Computed values

1. unsupported 5-cation-layer (111) slab cleaved from ferroelectric o-ZrO$_2$ (Pca21), P ∥ c, 2 H$_2$O(ads) per face, 46 Å² cell: r2SCAN+rVV10 (remark: not checked against measurements; it may have no barrier to the lower form; only metastable) mean d(M–O_3c) at the P⁺ surface 2.16 Å, mean Bader charge of 3-coordinate oxygen at the positively polarised face -1.34 e, mean d(M–O_4c) at the P⁺ surface 2.23 Å, mean Bader charge of 4-coordinate oxygen at the positively polarised face -1.36 e, mean bond length ⟨d⟩ between OH and its 1 cation neighbour on the face with positive bound charge 2.02 Å, ⟨q$_{Bader}$⟩ for OH coordinated by 1 cation on the positive polar face -0.66 e